Simulation summary

Within rev-vdW-DF2, the band of the bend of OH bonded to Hf and Si (one mode per cell) at the reacting site after the step O-HfCl3* + H → O-HfCl2* + HCl (earlier: HfCl4 binds at O-H and loses Cl as HCl) on SiO2(101) (α-cristobalite, 4.9 single silanols/nm²) (1.6 nm² cell) (remark: not checked against measurements; the product may have lower forms) is found to have an infrared intensity I⊥ (per cell, field perpendicular to the surface plane) of 97 km/mol.